Relaxed structures from a DFT study of O2 adsorbed on Al-terminated NiAl(100)

They can include metastable forms and reference structures, such as a clean host or a free molecule. Learned potentials proposed many of the starting structures, and made any amorphous part.

A slab (Al48Ni36O2), relaxed in rev-vdW-DF2 with the first 48 atoms held:
86
Lattice="10.3862 0 0 -3.9947 9.5872 0 0 0 22.5" pbc="T T F"
Al 1.997 0.4 6
Al 5.992 1.198 6
Al -0.399 1.997 6
Al 3.595 2.796 6
Al 7.59 3.595 6
Al 1.198 4.394 6
Al 5.193 5.193 6
Al -1.198 5.992 6
Al 2.796 6.791 6
Al 6.791 7.59 6
Al 0.399 8.389 6
Al 4.394 9.188 6
Ni 0 0 7.44
Ni 3.995 0.799 7.44
Ni 7.989 1.598 7.44
Ni 1.598 2.397 7.44
Ni 5.593 3.196 7.44
Ni -0.799 3.995 7.44
Ni 3.196 4.794 7.44
Ni 7.19 5.593 7.44
Ni 0.799 6.392 7.44
Ni 4.794 7.19 7.44
Ni -1.598 7.989 7.44
Ni 2.397 8.788 7.44
Al 1.997 0.4 8.881
Al 5.992 1.198 8.881
Al -0.399 1.997 8.881
Al 3.595 2.796 8.881
Al 7.59 3.595 8.881
Al 1.198 4.394 8.881
Al 5.193 5.193 8.881
Al -1.198 5.992 8.881
Al 2.796 6.791 8.881
Al 6.791 7.59 8.881
Al 0.399 8.389 8.881
Al 4.394 9.188 8.881
Ni 0 0 10.321
Ni 3.995 0.799 10.321
Ni 7.989 1.598 10.321
Ni 1.598 2.397 10.321
Ni 5.593 3.196 10.321
Ni -0.799 3.995 10.321
Ni 3.196 4.794 10.321
Ni 7.19 5.593 10.321
Ni 0.799 6.392 10.321
Ni 4.794 7.19 10.321
Ni -1.598 7.989 10.321
Ni 2.397 8.788 10.321
Al 1.987 0.406 11.777
Al 5.995 1.204 11.761
Al -0.429 1.988 11.774
Al 3.585 2.803 11.777
Al 7.578 3.577 11.776
Al 1.196 4.425 11.774
Al 5.196 5.162 11.774
Al -1.186 6.01 11.776
Al 2.807 6.784 11.777
Al 6.82 7.599 11.774
Al 0.396 8.384 11.761
Al 4.404 9.181 11.777
Ni 4.022 0.781 13.214
Ni 1.517 2.451 13.218
Ni -0.823 4.011 13.219
Ni 7.214 5.577 13.219
Ni 4.875 7.136 13.219
Ni 2.369 8.806 13.214
Ni 0 0 13.3
Ni 7.931 1.557 13.324
Ni 5.577 3.126 13.324
Ni 3.196 4.794 13.3
Ni 0.814 6.461 13.324
Ni -1.54 8.03 13.324
Al 2.007 0.471 14.597
Al -0.444 2.011 14.613
Al 3.533 2.76 14.597
Al 7.594 3.601 14.618
Al 1.169 4.43 14.613
Al 5.222 5.157 14.613
Al -1.202 5.986 14.618
Al 2.858 6.827 14.596
Al 6.835 7.577 14.613
Al 4.384 9.117 14.596
Al 5.969 1.163 14.714
Al 0.423 8.424 14.714
O 5.606 0.613 16.382
O 0.79 8.972 16.382

A slab (Al48Ni36O2), relaxed in rev-vdW-DF2 with the first 48 atoms held:
86
Lattice="10.3862 0 0 -3.9947 9.5872 0 0 0 22.5" pbc="T T F"
Al 1.997 0.4 6
Al 5.992 1.198 6
Al -0.399 1.997 6
Al 3.595 2.796 6
Al 7.59 3.595 6
Al 1.198 4.394 6
Al 5.193 5.193 6
Al -1.198 5.992 6
Al 2.796 6.791 6
Al 6.791 7.59 6
Al 0.399 8.389 6
Al 4.394 9.188 6
Ni 0 0 7.44
Ni 3.995 0.799 7.44
Ni 7.989 1.598 7.44
Ni 1.598 2.397 7.44
Ni 5.593 3.196 7.44
Ni -0.799 3.995 7.44
Ni 3.196 4.794 7.44
Ni 7.19 5.593 7.44
Ni 0.799 6.392 7.44
Ni 4.794 7.19 7.44
Ni -1.598 7.989 7.44
Ni 2.397 8.788 7.44
Al 1.997 0.4 8.881
Al 5.992 1.198 8.881
Al -0.399 1.997 8.881
Al 3.595 2.796 8.881
Al 7.59 3.595 8.881
Al 1.198 4.394 8.881
Al 5.193 5.193 8.881
Al -1.198 5.992 8.881
Al 2.796 6.791 8.881
Al 6.791 7.59 8.881
Al 0.399 8.389 8.881
Al 4.394 9.188 8.881
Ni 0 0 10.321
Ni 3.995 0.799 10.321
Ni 7.989 1.598 10.321
Ni 1.598 2.397 10.321
Ni 5.593 3.196 10.321
Ni -0.799 3.995 10.321
Ni 3.196 4.794 10.321
Ni 7.19 5.593 10.321
Ni 0.799 6.392 10.321
Ni 4.794 7.19 10.321
Ni -1.598 7.989 10.321
Ni 2.397 8.788 10.321
Al 7.618 3.562 11.737
Al 5.151 5.206 11.737
Al -1.157 5.979 11.737
Al 6.763 7.623 11.737
Al 1.973 0.417 11.784
Al 6.016 1.181 11.783
Al -0.384 1.976 11.82
Al 3.57 2.812 11.783
Al 1.224 4.388 11.82
Al 2.771 6.797 11.819
Al 0.424 8.373 11.783
Al 4.379 9.209 11.82
Ni 3.995 0.799 13.077
Ni 5.625 3.244 13.108
Ni 7.19 5.593 13.074
Ni -1.631 7.941 13.108
Ni -0.805 3.999 13.195
Ni 4.8 7.186 13.195
Ni 7.927 1.607 13.388
Ni 3.229 4.739 13.389
Ni 0.766 6.446 13.388
Ni -3.932 9.578 13.389
Ni 1.707 2.325 13.498
Ni 2.287 8.861 13.496
Al -0.418 2.033 14.638
Al 7.584 3.675 14.575
Al 1.159 4.399 14.637
Al 5.269 5.218 14.576
Al -1.274 5.967 14.576
Al 2.836 6.787 14.637
Al 6.797 7.51 14.576
Al 4.413 9.152 14.638
Al 2.062 0.297 14.739
Al 5.927 1.301 14.739
Al 3.715 2.775 14.739
Al 0.28 8.41 14.739
O 4.851 2.084 15.88
O -0.857 9.101 15.88

A slab (Al48Ni36O2), relaxed in rev-vdW-DF2 with the first 48 atoms held:
86
Lattice="10.3862 0 0 -3.9947 9.5872 0 0 0 22.5" pbc="T T F"
Al 1.997 0.4 6
Al 5.992 1.198 6
Al -0.399 1.997 6
Al 3.595 2.796 6
Al 7.59 3.595 6
Al 1.198 4.394 6
Al 5.193 5.193 6
Al -1.198 5.992 6
Al 2.796 6.791 6
Al 6.791 7.59 6
Al 0.399 8.389 6
Al 4.394 9.188 6
Ni 0 0 7.44
Ni 3.995 0.799 7.44
Ni 7.989 1.598 7.44
Ni 1.598 2.397 7.44
Ni 5.593 3.196 7.44
Ni -0.799 3.995 7.44
Ni 3.196 4.794 7.44
Ni 7.19 5.593 7.44
Ni 0.799 6.392 7.44
Ni 4.794 7.19 7.44
Ni -1.598 7.989 7.44
Ni 2.397 8.788 7.44
Al 1.997 0.4 8.881
Al 5.992 1.198 8.881
Al -0.399 1.997 8.881
Al 3.595 2.796 8.881
Al 7.59 3.595 8.881
Al 1.198 4.394 8.881
Al 5.193 5.193 8.881
Al -1.198 5.992 8.881
Al 2.796 6.791 8.881
Al 6.791 7.59 8.881
Al 0.399 8.389 8.881
Al 4.394 9.188 8.881
Ni 0 0 10.321
Ni 3.995 0.799 10.321
Ni 7.989 1.598 10.321
Ni 1.598 2.397 10.321
Ni 5.593 3.196 10.321
Ni -0.799 3.995 10.321
Ni 3.196 4.794 10.321
Ni 7.19 5.593 10.321
Ni 0.799 6.392 10.321
Ni 4.794 7.19 10.321
Ni -1.598 7.989 10.321
Ni 2.397 8.788 10.321
Al 1.982 0.409 11.747
Al 0.415 8.379 11.747
Al 6.004 1.203 11.766
Al -0.407 2.002 11.795
Al 3.595 2.81 11.766
Al 7.606 3.584 11.776
Al 1.199 4.394 11.794
Al 5.177 5.204 11.776
Al -1.197 5.979 11.766
Al 2.804 6.786 11.795
Al 6.779 7.586 11.765
Al 4.394 9.188 11.794
Ni 3.974 0.769 13.174
Ni 1.625 2.388 13.249
Ni 5.61 3.222 13.213
Ni 7.173 5.567 13.211
Ni 0.772 6.399 13.25
Ni -1.578 8.019 13.175
Ni 2.378 8.811 13.249
Ni -3.976 9.565 13.25
Ni 7.975 1.628 13.354
Ni -0.832 3.997 13.354
Ni 3.23 4.792 13.354
Ni 4.808 7.161 13.354
Al 2.012 0.389 14.611
Al 5.933 1.212 14.593
Al -0.362 1.973 14.625
Al 3.631 2.747 14.593
Al 1.199 4.394 14.621
Al -1.234 6.04 14.593
Al 2.759 6.816 14.625
Al 6.85 7.576 14.593
Al 0.384 8.399 14.611
Al 4.394 9.188 14.621
Al 7.56 3.616 14.713
Al 5.224 5.173 14.713
O 7.008 3.989 16.379
O 5.781 4.809 16.378
